single free-standing layer of hexagonal BN, one impact of a neutral 5 eV H atom, 0° incidence (along the normal), aimed 0.1 Å from the top B atom, passing a top B at 0.10 Å and a top N at 1.38 Å, slab temperature 0 K, depths from the uppermost host atom, positive into the slab by r²SCAN molecular dynamics (remark: one trajectory, not a mean) => distance from the projectile to its nearest atom (at 12.7 fs) 2.17 Å, distance from the projectile to its nearest atom (at 14.9 fs) 2.85 Å
Ru2Al3 (space group I4/mmm, no. 139), interstitial boron (B_i), B2H6/H2 atmosphere at 1 bar per gas, in the absence of compound formation by r²SCAN+rVV10 on rescaled r²SCAN geometries (remark: not checked against measurements; beyond the dilute limit, so only a formal value) => log10 of the solubility in B atoms per host atom (400 °C) -1.8, log10 of the solubility in B atoms per host atom (800 °C) 0.7